At the rev-vdW-DF2 level, Br$_2$K$_2$OTl$_2$ (space group I4/mmm) shows a magnetic moment per atom of 0.00 μB/atom.